First-principles data

At the binary-encounter-Bethe (BEB) theory on G0W0 levels//ωB97X-D3(BJ) level, gaseous SnOF2 (name: difluorooxotin) (remark: this method missed its lab check) shows a total electron-impact ionization cross section at the peak of 7.32 Å².